Calculated properties

At the DD-RSH-CAM level, an As substitutional on Se (site 1 of 2) in ordered GaSe0.5S0.5 [Pmn2_1] (on 1 of 8 sublattice sites) (remark: doubtful) shows a net spin moment of the cell of 0.500 μB and a largest spin moment on one atom of 0.135 μB. According to hybrid DFT (HSE06), a neutral Ga-on-Al antisite defect (9-fold site) in Ca-Ga-Al compound Ca2GaAl2 [C2/m] (supercell size: 30 atoms) has a density of states within about 0.4 eV of the Fermi level of 0.345 states/eV per atom. At the DFT (PBEsol) level, the (100) surface of K2CuVS4 [Fddd] (5.3 Å film) shows a largest spin moment on one atom of 1.620 μB. At the SCAN+rVV10 level, a neutral Au-on-Rh antisite defect in Sc-Rh-Au compound Sc3RhAu2 [P4/mmm] (24-atom host supercell, chemical potentials taken from the elemental phases) (remark: doubtful: it includes the strain energy of another functional's geometry) shows a defect formation energy of 0.2 eV. According to DFT (r2SCAN), In(001) [P4_132] (d_slab = 4.0 Å) has a density of states within about 0.2 eV of the Fermi level of 0.341 states/eV per atom. According to optPBE-vdW, the Ni-Sn compound NiSn3 [P6_3/m] (remark: doubtful: it includes the strain energy of another functional's geometry) has an energy of formation of 0.0 eV per atom. At the rev-vdW-DF2 level, Te4Bi3AsCl4 [Cm] (remark: doubtful: it includes the strain energy of another functional's geometry) shows an energy of mixing from TeAsCl and TeBiCl in the P63mc structure of 13.17 meV/atom. At the hybrid DFT (HSE06) level, the Rh-Ga compound Rh2Ga5 [C2/c] shows a calculated band gap of 0.0 eV. At the DFT (r2SCAN) level, a Cl substitutional on N in calcium rhodium nitride (CaRhN) [P4/mmm] (on 1 of 8 sublattice sites) (remark: doubtful: two programs disagree under PBEsol) shows a substitution energy of 0.8 eV. At the HSE06+D3(BJ) level, a vanadium substitutional on Zr in zirconium sulfide (ZrS3) [P2_1/m] (on 1 of 8 sublattice sites) (remark: doubtful: the k-points may have missed a band edge, or a crossing of bands) shows a calculated widest gap near the Fermi level of 1.923 eV and a calculated gap between filled and empty levels of 1.923 eV. Experimentally, undoped ZrS3 (monoclinic, P21/m) has an optical gap of 2.17 eV (single crystal, optical transmission). At the BEEF-vdW level, the Sc-Co-Zn compound ScCo2Zn [Cmcm] shows a density of states within about 0.4 eV of the Fermi level of 1.042 states/eV per atom, a spin polarisation near the Fermi level of -22.69 % and a largest spin moment on one atom of 0.247 μB. At the DFT (r2SCAN) level, the Ni-Ag-Sn-Bi compound Ni3AgSn2Bi [Cm] shows a density of states within about 0.2 eV of the Fermi level of 0.511 states/eV per atom. At the hybrid DFT (HSE06) level, a neutral missing In atom (14-fold site) in Sr-Mg-In compound SrMg4In8 [C2/m] (supercell size: 26 atoms) shows a density of states within about 0.4 eV of the Fermi level of 0.369 states/eV per atom. According to DFT (PBEsol), RbCrC2O6 [R-3] has a calculated widest gap near the Fermi level of 1.828 eV and a calculated gap between filled and empty levels of 1.828 eV. At the PET-OMat-S (machine-learned potential) level, Y2Cu2Ga [Cmmm] shows an energy of formation of -0.4 eV per atom. According to hybrid DFT (HSE06), Cs2IrClBr5 [I4mm] (remark: doubtful) has a calculated band gap of 0.9 eV. According to DFT (PBEsol), the (0001) surface of gallium phosphide (GaP) [R-3m] (d_slab = 19.1 Å) has a calculated band gap of 0.0 eV. Experimentally, GaP (phase not stated) has a band gap of 2.26 eV (indirect, p-type). At the hybrid DFT (HSE06) level, the (010) surface of In-Al compound In2Al [Fddd] (d_slab = 4.8 Å) (remark: doubtful: it includes the strain energy of another functional's geometry) shows a surface energy of 0.6 J/m². At the rev-vdW-DF2 level, W3Se4STe [Cm] shows a volume of 21 Å³ per atom. According to MACE-MPA-0 (machine-learned potential), zirconium oxide (Zr3O) [R-3c] has an energy of formation of -1.4 eV per atom. At the DFT (PBEsol) level, the (110) surface of palladium telluride (Pd5Te) [C2/m] (d_slab = 9.2 Å) shows a density of states within about 0.2 eV of the Fermi level of 0.686 states/eV per atom. According to DFT (PBEsol), the (11-20) surface of cesium actinium telluride (CsAcTe2) [R-3m] (d_slab = 7.2 Å) has an ionization potential of 3.9 eV. According to PET-OMat-S (machine-learned potential), the Ca-Ga-Al compound CaGa2Al2 [P4/nmm] has an energy of formation of -0.3 eV per atom. According to r2SCAN+D3(BJ), S substituting for O (site 5 of 8) in MgCdZn6O8 [Pm] (1 in 16) has a calculated widest gap near the Fermi level of 1.191 eV and a calculated gap between filled and empty levels of 1.191 eV.